DFT results

r²SCAN run on zinc-blende ZnTe, aluminum-for-zinc substitution (AlZn), charge state +1 finished: distance from Al to Te (the 4 nearest Te) = 2.64 Å, stretching force constant between Al and Te (the 4 nearest Te) = 4.8 eV/Å²